Ca2Pd3Al4Si (space group P-4m2, No. 115)
functional: r2SCAN
bandwidth of hyperbolic dispersion: 0.00 eV
average interband contribution to Im(ε) in the 800–2500 nm range: 40

HfVAs (space group Pnma, No. 62)
functional: r2SCAN
Fermi-level density of states: 0.37 per eV per atom